First-principles data

We ran r2SCAN on an O atom (bonded to 3 In and 1 Ga at 1.85 to 2.59 Å) in amorphous multicomponent oxide with In, Ga and Zn cations in a mole ratio of 3:1:1 (defect-free, quenched sample 8) (remark: such values missed their lab check; a learned potential made the glass) and found that its quadrupole coupling C_Q of ¹⁷O is 3.22 MHz and its field-gradient asymmetry η is 0.25.
We ran HSE06 on r2SCAN geometries on an O atom (bonded to 4 In at 2.07 to 2.29 Å) in amorphous In-Zn oxide (In:Zn = 2:1) (defect-free, quenched sample 3) (remark: such values missed their lab check; a learned potential made the glass) and found that its quadrupole coupling C_Q of ¹⁷O is -2.61 MHz.
We ran LAK on r2SCAN geometries on an O atom (bonded to 4 In; 2.72 Å from the defect) at an O vacancy holding one H (charge +1; as H on metal; the missing O was bonded to 4 In; nearest metals In at 2.2 Å, In at 2.2 Å, In at 2.5 Å, In at 2.6 Å and Ga at 3.6 Å) in amorphous In-Ga oxide (In:Ga = 2:1) (remark: such values missed their lab check; a learned potential made the glass) and found that its quadrupole coupling C_Q of ¹⁷O is -2.71 MHz.
We ran HSE06 on r2SCAN geometries on an O atom (bonded to 3 Ga; to 2 Ga without the defect; 3.30 Å from the defect) at interstitial H (charge -1; as a hydroxyl; nearest metals Ga at 2.3 Å, Ga at 2.5 Å, Ga at 2.6 Å, Ga at 2.7 Å and Ga at 2.9 Å) in a-InGaO (In:Ga = 1:5) (remark: such values missed their lab check; a learned potential made the glass; metals trap two of the electrons, and in HSE06 such forms are almost never as stable as charge +1; includes a lasting rearrangement of the glass) and found that its quadrupole coupling C_Q of ¹⁷O is 4.83 MHz.